| Compound | Case | Functional | Remark | Jump distance [angstrom] | Maximum displacement of any glass atom between the initial and final states of the hop [angstrom] | Migration energy Em for that individual jump from its shallower side, computed with coarser settings [eV] | ΔE‡ for that one hop from the deeper to the shallower site (coarser settings) [eV] |
|---|---|---|---|---|---|---|---|
| standard-density a-SiO2 network prepared by the bond-switch technique | one Kr atom, at one cell's bottleneck, in a ring of 10 Si and 10 O atoms, centred 2.59 Å from the nearest atom of the undisturbed glass, closest contact Kr to O 2.85 Å | r²SCAN+rVV10 | the glass is a bond-switching model | 6.8 | 0.2 | 0.66 | 0.77 |